{"formula": "CoCl2(10-14)", "case": "top Co atom (originally bonded to 5 Cl) carrying 2 CH3 (the surface has 2 Cl fewer), 1.49 nm² cell", "xc": "r²SCAN+rVV10", "remark": "its electronic state is in doubt", "Bader charge of the Co atom [e]": 1.00, "total Bader charge of the ligands [e]": -0.32, "outward displacement of the Co atom [Å]": 0.19, "length of the Co atom's shortest bond to the surface [Å]": 2.42, "number of the Co atom's remaining bonds to the surface": 3}
{"formula": "ordered Ga0.125Al0.875N", "sg": "Cm", "case": "Co_{i}, alloy with an ordered atomic arrangement", "xc": "DFT-r2SCAN", "remark": "this charge state isn't settled", "Bader charge of the Co atom (defect charge +2) [e]": 0.66}
{"formula": "rhombohedral AlF3", "case": "Co_{Al}", "xc": "DFT-r2SCAN", "remark": "this charge state isn't settled", "Bader charge of the Co atom (defect charge +2) [e]": 2.09, "Bader charge of the Co atom (defect charge +1) [e]": 2.04}